r²SCAN+D3(BJ)-ATM predicts that a neutral Cu vacancy in MgPdCuO4 [Imma] (28-atom cell, from the pure elements) has a defect formation enthalpy ΔHf of 2.73 eV.
DFT (PBEsol) gives a neutral Bi-on-Fe antisite defect (BiFe) in Ba₃Fe₂BiO₉ [P3̄m1] (relative to the pure elements, supercell of 30 atoms) a defect formation enthalpy ΔHf of 1.35 eV.
r²SCAN+D3(BJ) predicts that the neutral vanadium self-interstitial in VSnPtS₆ [Cm] (relative to the pure elements, supercell of 27 atoms) (remark: doubtful: it includes the strain energy of another functional's geometry) has a defect formation enthalpy ΔHf of -3.04 eV.
hybrid DFT (HSE06) predicts that a neutral Ba vacancy in BaSnZnSb2 [Cc] (30-atom cell, from the pure elements) (remark: doubtful: it includes the strain energy of another functional's geometry) has a defect formation enthalpy ΔHf of 3.07 eV.
MACE-MPA-0+D3(BJ) (machine-learned potential) gives the neutral O self-interstitial (Oᵢ) in NaScBi₂O₆ [R3] (relative to the pure elements, supercell of 30 atoms) a defect formation enthalpy ΔHf of 0.75 eV.
hybrid DFT (HSE06) gives neutral H in an interstitial position (Hᵢ) in InGa₃P₃As [Amm2] (relative to the pure elements, supercell of 32 atoms) (remark: doubtful: it includes the strain energy of another functional's geometry) a defect formation enthalpy ΔHf of 2.16 eV.
hybrid DFT (HSE06) gives a neutral vacant Rb site (VRb) in Rb₂NbBr₄I₂ [I4/mmm] (relative to the pure elements, supercell of 36 atoms) (remark: doubtful: it includes the strain energy of another functional's geometry) a defect formation enthalpy ΔHf of 2.45 eV.
hybrid DFT (HSE06) gives a neutral vacant P site (VP) (site 3 of 4) in Au₄InP₁₀ [R3m] (relative to the pure elements, supercell of 30 atoms) (remark: doubtful: it includes the strain energy of another functional's geometry) a defect formation enthalpy ΔHf of 1.29 eV.